DFT results

Formula & Symmetry & Functional & ΔH$_{f}$ [eV atom⁻¹] \\
\hline
La$_{2}$Au$_{3}$Si$_{3}$ & Pmmn, orthorhombic & r2SCAN meta-GGA & -0.80 \\
CsTiGeI6 & C2 & r2SCAN+U+rVV10 & -0.88 \\
Ca$_{2}$Sn$_{2}$Bi$_{3}$ & C2/m, monoclinic & r2SCAN+rVV10 & -0.47 \\
Fe$_{6}$Sn$_{23}$ & Fm$\bar{3}$m, cubic & r2SCAN meta-GGA & 0.24 \\
Ca2Ga7Al & P-4m2 & r2SCAN meta-GGA & -0.41 \\
Hf4NiPt & I422 & r2SCAN meta-GGA & -0.56 \\
NbGa & Cmcm & r2SCAN meta-GGA & -0.41 \\
Hf$_{2}$Fe$_{3}$Pt & P6$_{3}$/mmc, hexagonal & r2SCAN meta-GGA & -0.45 \\